Computed values

When reacted ZrCl4 (split into Cl3Zr (on Al and O) and Cl (on Al)) on bare non-crystalline Al2O3 (areal coverage of 0.90 per square nanometer) is calculated with r2SCAN on r2SCAN+rVV10 geometries (remark: one small patch, and a learned potential made the glass; other products may be lower), the adsorbate-induced vacuum level shift relative to the adsorbate-free surface is -0.03 eV.
We ran r2SCAN on r2SCAN+rVV10 geometries on intact adsorbed SiH2I2 on hydroxylated wurtzite ZnO(0001), with 5.6 bridging OH per nm² (coverage 0.92 per nm²) (remark: the slab has an unscreened polarization field; at best metastable, as a reacted form is lower; a bond of the surface opens) and found that its adsorbate-induced vacuum level shift relative to the adsorbate-free surface is 2.22 eV.
We ran r2SCAN on r2SCAN+rVV10 geometries on the adsorbed product of the step O-H* + Si2Cl6 → O-Si(SiCl3)Cl2* + HCl (SiCl3 = trichlorosilyl) on hydroxylated hexagonal La2O3(0001) (10.0 OH/nm²) (areal coverage of 0.83 per square nanometer) (remark: one of several forms of this termination; the surface is metastable, as it has a lower form; the product may have lower forms) and found that its adsorbate-induced vacuum level shift relative to the adsorbate-free surface is 2.11 eV.
When intact adsorbed Ta(NMe2)5 on dehydrated amorphous SiO2 with strained, exposed Si sites and 1.4 free OH/nm² (areal coverage of 0.69 per square nanometer) is calculated with r2SCAN on r2SCAN+rVV10 geometries (remark: one small patch, and a learned potential made the glass; the surface is metastable, as it has a lower form; at best metastable, as a reacted form is lower), the adsorbate-induced vacuum level shift relative to the adsorbate-free surface is -1.73 eV.